Simulation summary

Crystal & Symmetry & Case & Functional & Remark & Result \\
\hline
beta-BBO & - & holes in the valence band & r2SCAN with spin–orbit coupling & The holes are so heavy that they may hop rather than move in bands, which the calculation assumes & 900 K Seebeck coefficient when doped to 1e+18 carriers per cubic centimeter 780 μV/K; 900 K Seebeck coefficient when doped to 1e+19 carriers per cubic centimeter 582 μV/K; 900 K Seebeck coefficient when doped to 1e+20 carriers per cubic centimeter 383 μV/K; 900 K Seebeck coefficient when doped to 1e+21 carriers per cubic centimeter 180 μV/K \\
La2TiO5 & Pnma & holes & r2SCAN with spin–orbit coupling & - & 300 K Seebeck coefficient when doped to 1e+18 carriers per cubic centimeter 717 μV/K; 300 K Seebeck coefficient when doped to 1e+19 carriers per cubic centimeter 518 μV/K; 300 K Seebeck coefficient when doped to 1e+20 carriers per cubic centimeter 320 μV/K; 300 K Seebeck coefficient when doped to 1e+21 carriers per cubic centimeter 123 μV/K \\
Na2SrMg(PO4)2 & C2/c & electrons & r2SCAN with spin–orbit coupling & - & 600 K Seebeck coefficient when doped to 1e+18 carriers per cubic centimeter -487 μV/K; 600 K Seebeck coefficient when doped to 1e+19 carriers per cubic centimeter -292 μV/K; 600 K Seebeck coefficient when doped to 1e+20 carriers per cubic centimeter -121 μV/K \\
CrO(SeO4) & P-1 & at 300 K & r²SCAN & - & lattice contribution to the thermal conductivity along a within one grain of size 100 nm 3.4 W/m-K; b-axis lattice thermal conductivity of a single 100 nm grain 3.3 W/m-K; single-grain lattice thermal conductivity κ$_{l}$ (c axis, 100 nm grain) 4.8 W/m-K \\